Simulation summary

Within PBE0-D3(BJ), the gas-phase reaction TiCl3Br → TiCl2Br + Cl is found to have a bond dissociation enthalpy, ΔH_298 of 368.9 kJ/mol and an entropy of reaction at 298 K and 1 bar of 145 J/(mol K).
Within r²SCAN, W-doped Rh Σ5 (210)[001] symmetric tilt grain boundary (fcc) (A = 0.81 nm² per solute) (remark: this method missed its lab check) is found to have an E_seg at the most favorable segregation site, relative to a substitutional site in bulk Rh (negative if bound) of -0.07 eV.
Within DD-r2SCAN, the C_N-Oᵢ complex in β-Si₃N₄ (P6₃/m, no. 176) (ground-state configuration in each charge state) (remark: not checked against measurements) is found to have a charge-state +1 relaxation volume, Fermi level pinned to the valence band edge of 12.7 Å3, an Ω_rel for q = +1 with EF at the conduction-band minimum of 15.0 Å3, a ∂E^f/∂ε_biax, (001) plane, tensile ε > 0, q = +1, EF = VBM of -516 meV/%, a strain sensitivity of the defect formation energy under [100] uniaxial tensile stress, signed minimum over orientations (q = +1, Fermi level at VBM) of -193 meV/% and a strain coefficient of the formation energy (tension positive) for uniaxial loading along [100] with free lateral relaxation, most positive over orientations, charge +1, Fermi level at EV of -103 meV/%.
Within ωB97M-V//r2SCAN+rVV10, SiH₂Cl₂ adsorbate on the (110) face of chlorinated rutile TiO₂, 2.6 terminal Cl/nm² and 2.6 bridging Cl/nm² (molecular adsorbate, areal density 0.87 nm⁻²) (remark: not checked against measurements; depends on the slab's thickness; at best metastable, as a reacted form is lower in r2SCAN+rVV10) is found to have an energy of adsorption, negative when adsorption is favorable of -0.82 eV.
H_Te in ZnTe (best-case growth conditions for incorporation, μ_H = -0.71 eV and μ_Te = -1.07 eV with the elemental standard states as zero) was studied in r2SCAN+rVV10 with HSE06 band edges (remark: not checked against measurements), where its defect formation energy of the +1 charge state for EF at the valence band edge equals 1.71 eV, its defect formation energy of the 0 charge state for EF at the valence band edge equals 3.52 eV, its defect formation energy of the -1 charge state for EF at the valence band edge equals 4.31 eV, its defect formation energy of the -2 charge state for EF at the valence band edge equals 6.06 eV and its formation energy (EF = Eg/2) equals 2.87 eV.
the gas-phase ion-pair formation e⁻ + Ru(Me-amd)(CO) → Ru(CO)⁺ + Me-amd⁻ + e⁻ (Me-amd: N,N'-dimethylacetamidinato) was studied in ωB97M-V//ωB97X-D3(BJ) (remark: not checked against measurements), where its 0 K thermochemical limit for the reaction equals 9.14 eV.
Within RPBE//r2SCAN+rVV10, the etch step (*Si)GeBr3 + Br(g) → *Si• + GeBr4(g) (Br• breaking the last Ge-Si back bond, from the Ge side) on Si(111) capped by a monolayer of H, one on each topmost Si (1.15 nm² surface cell) (remark: r2SCAN+rVV10 missed its lab check on barriers; a barrierless path may exist; semilocal DFT tends to lower or remove radicals' barriers; the saddle covers only a later part of the step; the saddle covers only part of the step) is found to have a reverse barrier from the adsorbed products of 1.10 eV.
Within transition-state theory on rev-vdW-DF2//r2SCAN+rVV10, the reaction SnH4(g) → SnH3* + H* (dissociative adsorption) at the two atoms of one dimer (bare Ge and bare Ge) on otherwise H-passivated Ge(001)-2×1 surface (2.56 nm² surface cell) (remark: r2SCAN+rVV10 missed its lab check on barriers) is found to have a lg(r/s⁻¹) per free surface site, gas → TS, 1 Torr, 300 °C of 3.4, a lg(r/s⁻¹) per free surface site, gas → TS, 1 Torr, 400 °C of 3.3, a lg(r/s⁻¹) per free surface site, gas → TS, 1 Torr, 500 °C of 3.2, a base-10 logarithm of the rate constant (s⁻¹) at 300 °C, with the adsorbed state as the initial state of 10.1, a base-10 logarithm of the rate constant (s⁻¹) at 400 °C, with the adsorbed state as the initial state of 10.5 and a base-10 logarithm of the rate constant (s⁻¹) at 500 °C, with the adsorbed state as the initial state of 10.7.